Calculated properties

PBE+U gives Co2NaSbO4 [#129] a net magnetic moment of 0.0 μB/atom. PBE predicts that γ-FeTiH2 [#65] (-2.4% biaxial strain in the (001) plane, other dimensions held) has a net magnetic moment of 0.0 μB/atom. PBE predicts that Ni2PtFe3 [#12] (+1% biaxial strain in the (001) plane) has a net magnetic moment of 1.6 μB/atom. PBEsol gives PdCo [#25] (spins alternating (010) planes) a net magnetic moment of 0.1 μB/atom. In experiments on PdCo (Fm-3m), the saturation moment per atom is 1.16 μB (extrapolated to 0 K and infinite field, magnetic induction).